{"compound": "YAl2N3", "space_group": "Cmc21", "system": "at 300 K", "method": "r2SCAN meta-GGA", "κL ∥ a (within one 100 nm grain) [W/mK]": 7.3, "lattice thermal conductivity along the b axis within a single 100 nm grain [W/mK]": 7.6, "phonon thermal conductivity in the c direction inside one 100 nm grain [W/mK]": 12}
{"compound": "HgCd4S5", "space_group": "R3m", "method": "r²SCAN with spin–orbit coupling", "remark": "The undoped crystal's own electrons and holes change the coefficient by 10 μV/K or more up to 10¹⁸ per cm³ at 900 K, and the second set's often at heavier doping and lower temperature too. Those values hang on the gap, and on giving electrons and holes the same relaxation time. r2SCAN usually makes a gap too narrow. HSE06 gives these bands a gap of 1.54 eV", "intrinsic electron or hole concentration at 600 K [cm^-3]": 2.6e+15, "intrinsic electron or hole concentration at 900 K [cm^-3]": 1e+17}